When Sc2O [Fddd] is calculated with HSE12, the volume is 15.4 Å³ per atom. When AuInTeSe [P1] is calculated with r²SCAN+D4, the mean electron effective mass is 0.40 electron masses. We ran MACE-MPA-0 (machine-learned potential) on Nb<sub>2</sub>Sn [Fmmm] and found that its volume is 19.4 Å³ per atom. We ran MACE-MPA-0 (machine-learned potential) on InGa<sub>6</sub>N<sub>4</sub>Sb<sub>3</sub> [Cm] (remark: without LO-TO splitting) and found that its highest zone-center phonon frequency is 544 cm⁻¹. When Zr<sub>2</sub>As [P4/nmm] is calculated with r2SCAN, the density is 7.186 g/cm³, the mean distance to the nearest neighbour is 2.791 Å, the lattice constant a is 3.921 Å, the lattice constant c is 7.737 Å and the mean distance from the Zr site to its first shell of neighbours is 2.835 Å. We ran PBEsol on PtPdGeSi [Pmn2<sub>1</sub>] and found that its elastic Debye temperature is 324.4 K. We ran r2SCAN on Sc<sub>5</sub>Al<sub>2</sub>N<sub>7</sub> [R-3m] and found that its lowest optical phonon at the zone centre (negative if imaginary) is 93.83 cm⁻¹, its mean lattice thermal conductivity at 300 K is 18.74 W/(m K), its lattice thermal conductivity across the c axis at 300 K is 18.89 W/(m K), its lattice thermal conductivity along the c axis at 300 K is 18.45 W/(m K) and its mean lattice thermal conductivity at 300 K with a single isotope of each element is 18.75 W/(m K). When ScSbO<sub>4</sub> [Cmmm] (ε_[010] = +0.8%, uniaxial) is calculated with r2SCAN, the lattice constant a is 6.614 Å, the lattice constant b is 6.942 Å, the lattice constant c is 3.132 Å, the density is 5.328 g/cm³, the mean distance to the nearest neighbour is 1.997 Å and the shortest distance from Sb to its first shell of neighbours is 1.950 Å.